Crystal, Space group, Case, Method, Result
monoclinic sodium antimonite, P2₁, -, HSE06 hybrid DFT, V/N 16 A^3/atom
orthorhombic RbSeO₂F, Pna2₁, without spin polarization, r2SCAN meta-GGA, ρ 3.92 g/cm³; cohesive energy per atom 3.62 eV atom⁻¹
orthorhombic K₂ZrTe₃ (potassium zirconium telluride), Cmc2₁, -, r2SCAN+rVV10, V/N 39 A^3/atom
monoclinic Hg₂PCl₂, C2/m, -, r2SCAN+rVV10, net magnetization 0.0 Bohr magnetons per atom
trigonal KBa₂Bi₃O₉ (potassium barium bismuth oxide), P3̄m1, -, "r2SCAN, for the best-conducting or the mean polarisation", lowest plasmon excitation energy (polarization-averaged or polarized along the best-conducting direction) 1.80 eV
tetragonal RbAuH₂ (rubidium gold hydride), I4/mcm, -, r2SCAN with spin-orbit coupling, "CB-edge spin splitting Δc from r2SCAN 0.000 meV; r2SCAN spin splitting at the valence band maximum 0.000 meV; Rashba coupling strength αR at the bottom of the conduction band in r2SCAN 0.00 eV Å; r2SCAN Rashba coefficient αR at the valence band maximum 0.00 eV Å; ΔE_valley (VBM, r2SCAN) 0.000 meV"
orthorhombic Na₂SnOTe, Immm, "gap: own, wavelength: 589, thickness: 500", r2SCAN meta-GGA, calculated blueshift of the optical absorption onset from the electronic band gap 0.44 eV; calculated EP at the smallest direct gap 0.00 eV; refractive index at a wavelength of 589 nm 3.12; birefringence at a wavelength of 589 nm 1.310
tetragonal NaGaTe₂ (sodium gallium telluride), I4̄2d, -, r2SCAN meta-GGA, ρ 4.26 g/cm³; decomposition energy (negative if stable) 5 meV atom⁻¹; cohesive energy per atom 2.83 eV atom⁻¹